GGA-PBEsol predicts that B substituting for C (site 1 of 2) in Ti4C3As (space group P63/mmc) (5.56% B) has a density of states N(E) averaged over approximately EF ± 0.4 eV of 0.359 states/eV per atom.
HISS gives NiAg2Cu4 (space group I4mm) a density of states N(E) averaged over approximately EF ± 0.4 eV of 0.223 states/eV per atom.
LDA gives a Cr(Mo) center (next to 6 Se) in NbMo3Se4Te4 (space group P3m1) (sublattice concentration 1/9) a density of states N(E) averaged over approximately EF ± 0.4 eV of 0.384 states/eV per atom and a largest on-site spin moment of 0.304 μ_B.
v2-sregTM gives a Pb(Ag) center in FeAgCuO4 (space group C2/c) (sublattice concentration 1/4) a density of states N(E) averaged over approximately EF ± 0.4 eV of 0.407 states/eV per atom, a spin polarization ratio near the Fermi energy of -53.88 %, a net magnetic moment of the simulation cell (spin only) of 6.625 μ_B and a largest on-site spin moment of 1.834 μ_B.
r²SCAN gives V7Rh (space group Im-3m) a density of states N(E) averaged over approximately EF ± 0.4 eV of 1.201 states/eV per atom.
r²SCAN+D3(BJ) predicts that a Br(S) center (site 4 of 4) in TaPt3S4Se4 (space group P3m1) (sublattice concentration 1/12) has a density of states N(E) averaged over approximately EF ± 0.4 eV of 0.190 states/eV per atom.
r²SCAN gives Ca2Pt4ZnSn3 (space group P-4m2) a density of states N(E) averaged over approximately EF ± 0.4 eV of 0.485 states/eV per atom.
r²SCAN+SOC predicts that a neutral Hf vacancy (site 3 of 3) in ScHf5N5 (space group P-1) (33-atom cell) has a density of states N(E) averaged over approximately EF ± 0.4 eV of 0.296 states/eV per atom.
r²SCAN gives Sr2MgGa3Sn4 (space group P-4m2) a density of states N(E) averaged over approximately EF ± 0.4 eV of 0.324 states/eV per atom.
r²SCAN+SOC predicts that a Zr(Nb) center in NbVMo6 (space group P4/mmm) (sublattice concentration 1/4) has a density of states N(E) averaged over approximately EF ± 0.4 eV of 0.545 states/eV per atom.
HSE06 predicts that Te substituting for P in La8P3NS3 (space group R-3m) (1 in 6) has a density of states N(E) averaged over approximately EF ± 0.4 eV of 0.530 states/eV per atom.
GGA-PBEsol predicts that a Pd(Pt) center in MgPt2Zn2Ga2 (space group R-3m) (sublattice concentration 1/8) has a density of states N(E) averaged over approximately EF ± 0.4 eV of 0.261 states/eV per atom.